Calculated properties

Task: estimate the r2SCAN result for O bound to the Ti vacancy in titanium aluminum carbide Ti$_{2}$AlC (space group P6$_{3}$/mmc) (O adjacent to 3 Ti, after one Al hops from its regular site into the Ti vacancy).
Answer: shortest O-Ti interatomic distance 1.96 angstrom and d(O–V_Al) with the vacancy at the nearest ideal Al site 1.17 angstrom